{"compound": "gaseous SiH3Cl", "system": "name: chlorosilane", "method": "B2GP-PLYP-D3(BJ)//ωB97X-D3(BJ)", "remark": "not checked against measurements; the ion is at best metastable", "VDE (anion) [eV]": 1.78}
{"compound": "gaseous CHF2Br", "system": "name: bromodifluoromethane", "method": "r2SCAN-D4//ωB97X-D3(BJ)", "remark": "not checked against measurements; not a one-electron transition, so may not be a spectrum's first strong band", "negative-ion vertical detachment energy (ion made up of loosely held fragments) [eV]": 3.50}